| Crystal | Space group | Functional | Result |
|---|---|---|---|
| rhombohedral bismuth selenide | R-3m, #166 | r2SCAN+rVV10 | calculated dE_g/d ln V 4.19 eV; dE_g/dP -135.8 meV per GPa; calculated volume deformation potential of the minimum direct band gap 4.19 eV |
| Pt2SeBr2 | C2/c, #15 | DFT-r2SCAN | net spin moment 0.0 μB per atom |
| ordered MnCr2Te3.5Se0.5 | R3m, #160 | DFT-r2SCAN | net spin moment 1.6 μB per atom |
| YbMgSi | Pnma | DFT-r2SCAN | formation energy from the elements -0.5 eV atom⁻¹ |
| La4Ni2O9 | C222, #21 | DFT-r2SCAN | largest atomic magnetic moment 0.87 Bohr magnetons; saturation magnetisation μ_0M_s 0.00 T; E(lowest non-FM order) − E(FM) -17 meV per magnetic atom |
| α-NaFeO2-type SrHfN2 | - | DFT-r2SCAN | net spin moment 0.0 μB per atom |
| AlHTe | Pmn21, #31 | DFT-HSE06 | net spin moment 0.0 μB per atom |
| TlZrSe2 | P63/mmc | DFT-r2SCAN | formation energy from the elements -1.2 eV atom⁻¹ |
| KV2H7 | Amm2, #38 | DFT-r2SCAN | largest atomic magnetic moment 1.16 Bohr magnetons; saturation magnetisation μ_0M_s 0.00 T; E(lowest non-FM order) − E(FM) -243 meV per magnetic atom |
| NaFe2O3 | P-1, #2 | DFT-r2SCAN | net spin moment 0.0 μB per atom |
| CsCoAuAs | P4/nmm | DFT-r2SCAN | formation energy from the elements -0.3 eV atom⁻¹ |
| Nb5Cu4Si4 | I4/m, #87 | DFT-PBE | formation energy from the elements -0.5 eV atom⁻¹ |